An O atom (in O3Ru; bonded to Ru, and to 2 Si of the surface) of reacted RuO4 (split into O2Ru (on Ge and Si), O (on Si) and O (on Ge and Si)) on Si0.5Ge0.5(100), with OH on each dimer's Si and H on its Ge, on alternate sides of the row (coverage 0.82 per nm²) was studied in HSE06 ΔSCF on r2SCAN+rVV10 geometries (remark: not checked against measurements; one random arrangement of the alloy; other products may be lower), where its core-level O 1s binding-energy shift (relative to O bonded to Ru in gaseous RuO4) equals -3.06 eV. a Sn monomer on Re(0001) was studied in r2SCAN+rVV10 (remark: this method missed its lab check on metal adatoms), where its adsorption energy from the free atom (negative if bound) equals -4.361 eV. A Ru atom (in HORu; bonded to O, and to 2 O of the surface) of the adsorbed product of the step O-Ru(EtCp)* + H2O + H2O → O-Ru(OH)* + EtCpH + H2O (earlier: Ru(EtCp)(dmpd) binds at O-H and loses dmpd as Hdmpd; dmpd = 2,4-dimethylpentadienyl) on α-cristobalite SiO2(101) with 4.9 single silanols per nm² (coverage 0.61 per nm²) was studied in HSE06 ΔSCF on r2SCAN+rVV10 geometries (remark: not checked against measurements; the product may have lower forms; less sure, as electrons probably drifted into a level that the hole pulls down; about the mean of a spin-split line; functionals disagree widely; less sure for a transition metal in a compound), where its core-level Ru 3d5/2 binding-energy shift (relative to Ru bonded to 10 C in gaseous Ru(EtCp)(dmpd)) equals 3.81 eV. Within DFT (r2SCAN), the Si dangling bond backed by Si_2O, with added NH2, in the interface region of Al2O3 on a Si(001) substrate (d = 0.6 Å into Si, interface 2: lower Si(001)/Al2O3) (remark: one site in one model; the passivant also bonds to other atoms; this method missed its lab check) is found to have a N-H bond length (charge state 0) of 1.024 Å, a harmonic N-H stretch wavenumber (charge state 0) of 3396 cm-1, an anharmonic N-H stretch wavenumber (charge state 0) of 3247 cm-1, a harmonic N-D stretch wavenumber (charge state 0) of 2482 cm-1 and an anharmonic N-D stretch wavenumber (charge state 0) of 2402 cm-1. Within RPBE on r2SCAN+rVV10 geometries, a shorted metal-ferroelectric-metal structure of Pca2_1 Hf0.5Zr0.5O2(111) with Ru(0001) as top and bottom electrodes (6 cation planes thick, ordered alloy, hcp Ru strained to fit the film, abrupt single-domain model, polarization counted from cubic fluorite, with Sn in place of all the outermost cations at its top interface, polarized away from the top interface) (remark: the same calculation in HSE06 missed its lab check; the film became distorted at an interface) is found to have an electron barrier (interface that the polarization points away from) of 2.26 eV, an electron barrier (interface that the polarization points toward) of 1.89 eV, a hole barrier (interface that the polarization points away from) of 1.82 eV and a hole barrier (interface that the polarization points toward) of 2.18 eV. Within hybrid DFT (HSE06), Zn_{Sn}–Ta_{Sn} in rutile tin dioxide (P42/mnm, no. 136) (charge +1, spin 1, about C1 symmetry, nucleus: Ta with 6 O at 1.86 to 2.09 Å, part of the defect, 4.9 Å from the atom with the most spin) (remark: transition-metal guests' couplings missed their lab check; the PAW potential made test molecules' isotropic parts too large; the isotropic part lacks core polarization; in a test radical the isotropic part was over 25% off the all-electron value) is found to have an isotropic ¹⁸¹Ta hyperfine coupling a of -0.39 MHz. Within r2SCAN on HSE06 geometries, Ge_{Al}–C_{Al} in alpha-alumina (R-3c, no. 167) (charge +1, spin 1/2, about C3 symmetry, nucleus: Al with 6 O at 1.84 to 1.97 Å, 2.84 Å from the atom with the most spin, mean of 3 alike) (remark: the isotropic part lacks core polarization) is found to have an isotropic ²⁷Al hyperfine coupling a of 2.49 MHz and an axial ²⁷Al hyperfine coupling b (A∥ = a + 2b) of 0.96 MHz. Within DD-RSH-CAM, W_{Ti} in rhombohedral barium titanate (remark: a further charge may be stable) is found to have a highest stable charge of 2 e and a lowest stable charge of 0.00 e. A vanadium-for-Y substitution in cubic yttrium oxide (Ia-3, no. 206) (Y site with O coordination number 6 and average bond distance 2.28 Å, supercell moment 2 μB for charge 0, 3 μB for charge -1) was studied in DFT (r2SCAN) (remark: from an extrapolated curve; such barriers missed their lab check, and real ones can be far lower), where its classical capture barrier from the configuration-coordinate curves (electron capture at charge 0) equals 0.00 eV. Within RPBE, F grain boundary diffusion along the Σ9 (221)[1-10] symmetric tilt boundary in fcc Ir (remark: the same calculation in r2SCAN missed its lab check) is found to have an activation energy including any defect formation (along [1-10]) of 1.31 eV, an activation energy including any defect formation (along [11-4]) of 3.16 eV, an activation energy in the easiest direction minus the bulk's of -1.49 eV and an activation energy in the easiest direction minus the bulk's, plus the segregation energy of -3.15 eV. Interstitial helium atom at a pure-edge Lomer dislocation in carbon (C) (Fd-3m, no. 227) (Burgers vector 1/2⟨110⟩, line along ⟨110⟩, glide plane (001), core structure: 5/7 ring, one defect per 10.1 Å of line) was studied in DFT (r2SCAN) (remark: the crystal between the cell's cores is strongly sheared), where its distance from He to its nearest atom (at the core, charge 0) equals 1.87 Å, its Löwdin charge of He (at the core, charge 0) equals 0.07 e, its distance of its best site from the core's centre (charge 0) equals 0.3 Å and its excess Voronoi volume of its best site in the clean core (charge 0) equals 7.5 %. Within optB86b-vdW on r2SCAN geometries, Sb migration by the vacancy mechanism in ZrC (Fm-3m) (on C's site, paired with a vacancy of C) (remark: the same calculation in r2SCAN missed its lab check) is found to have an activation energy of diffusion at a fixed vacancy concentration of 3.26 eV.